[PBEsol] Sn2Rh [Fm-3m, #225]: incompressibility = 115 GPa
[PBEsol] Fr2KLuI6 [Fm-3m]: calculated E_g (direct) = 3.461 eV
[DD-r²SCANH] Be2SSe [P-4m2]: calculated E_g (direct) = 4.186 eV
[PBEsol] InYAgNaI6 [R3, #146]: calculated E_g (direct) = 2.242 eV